Within r2SCAN, SrCuScTe3 (Cmcm) is found to have a bulk modulus K of 44 GPa.
Within r2SCAN, Ta2Ga4C5 (R-3m) is found to have a bulk modulus K of 191 GPa.
Within r2SCAN, LuInO3 (Ibca) is found to have a bulk modulus K of 165 GPa.
Li$_2$SrAg$_2$ (P4/mmm, #123) was studied in r2SCAN, where its bulk modulus K equals 30 GPa.
Within r2SCAN, AuInSe$_2$ (Cc, #9) is found to have a bulk modulus K of 20 GPa.
Within r²SCAN+rVV10, CdIn$_4$Sb$_4$S (R3m, #160) is found to have a bulk modulus K of 47 GPa.
NiHfBr$_6$ (P-31c, #163) was studied in r²SCAN+U, where its bulk modulus K equals 11 GPa.
Within r2SCAN, Nb$_3$Te$_2$ (I4/mmm, #139) is found to have a bulk modulus K of 50 GPa.